Computed values

crystal  symmetry  case  functional  remark  result  observed
InBiSe2 (indium bismuth selenide)  No. 160  -  r²SCAN  -  mean atomic volume 30.3 Å^3/atom  -
intermetallic MgScInGa  No. 47  -  HSE  -  bulk modulus K 67 GPa  -
Cu3Si2 (copper silicide)  No. 166  -  WC  -  heat of formation 0.03 eV per atom  -
Cu2Sb-type MnAlGe  No. 129  at p = 20 GPa  PET-OMat-S (machine-learned potential)  without LO-TO splitting  highest Γ-point phonon frequency 415 cm-1  -
ordered Mg0.25Hg0.75S  No. 156  -  vdW-DF-cx  -  calculated E_gap 0.38 eV  -
CdO  Fm-3m  -  RPA@r2SCAN  -  heat of formation -1.24 eV per atom  formation enthalpy -61.7 kcal/mol (monteponite, 298 K)
Cu6TeSe6  No. 166  -  SevenNet-l3i5 (machine-learned potential)  -  isotropic shear modulus μ (Hill approximation) 18.80 GPa; E_Hill 48.59 GPa; elastic constant C11 64.69 GPa; elastic constant C12 23.21 GPa; elastic constant C13 28.99 GPa; elastic constant C33 59.18 GPa  -
intermetallic V6IrAu  No. 200  -  MACE-MPA-0 (machine-learned potential)  -  bulk modulus K 188 GPa  -
Nb6W  C2/m  -  r²SCAN  -  mean atomic volume 17.7 Å^3/atom  -
FeNi2ZnN (iron nickel zinc nitride)  No. 123  -  DFT-LDA  doubtful: it includes the strain energy of another functional's geometry  heat of formation -0.27 eV per atom  -
SrScNiAs2 (strontium scandium nickel arsenide)  No. 119  -  PET-OMat-S (machine-learned potential)  -  min. optical phonon freq. at Γ (imag. as negative) 89.76 cm-1  -
stannite Ag2ZnSnS4  -  +1% biaxial strain in (110), no Poisson relaxation  HSE  -  min. optical phonon freq. at Γ (imag. as negative) 49.96 cm-1  -